B substituting for Si at the coincidence interface of B20 CoSi(001) with Ta-terminated WC-type TaN(0001), one solute atom per 1.54 nm², with TaN strained -0.5% and -1.5% to fit a 8:21 surface-cell match at 0° rotation
functional: r²SCAN
remark: not checked against measurements; an idealized interface, with no sites tried inside the TaN; the host has moments that may be an artifact; the interface was relaxed in a higher electronic state; the conductor would break within itself first
free-surface segregation energy from a substitutional site in bulk CoSi (negative if bound), solute on the CoSi fracture surface: -0.27 eV